Calculated properties

ZnCoHf4 in No. 123 by SevenNet-0 (machine-learned potential) -> single-crystal elastic constant C44 10.34 GPa, ν_VRH 0.455, speed of sound (longitudinal, polycrystalline) 3.240 km s⁻¹, transverse wave speed cT in a polycrystalline solid 0.932 km s⁻¹, θD from the mean sound velocity 119.1 K
Sr3Lu4O9 in R32 by SevenNet-l3i5 (machine-learned potential) -> single-crystal elastic constant C44 43.60 GPa, highest zone-center phonon frequency of the computed cell 655.3 cm-1, ν_VRH 0.290, speed of sound (longitudinal, polycrystalline) 5.080 km s⁻¹, transverse wave speed cT in a polycrystalline solid 2.763 km s⁻¹, θD from the mean sound velocity 368.3 K
CoPt4Ni4 in I4/mmm by EAM (force field) -> single-crystal elastic constant C44 83.76 GPa, ν_VRH 0.376, speed of sound (longitudinal, polycrystalline) 4.232 km s⁻¹, transverse wave speed cT in a polycrystalline solid 1.884 km s⁻¹, θD from the mean sound velocity 273.3 K
Pd4PtFe5 in No. 123 by EAM (force field) -> single-crystal elastic constant C44 86.40 GPa, ν_VRH 0.360, speed of sound (longitudinal, polycrystalline) 4.758 km s⁻¹, transverse wave speed cT in a polycrystalline solid 2.228 km s⁻¹, θD from the mean sound velocity 315.6 K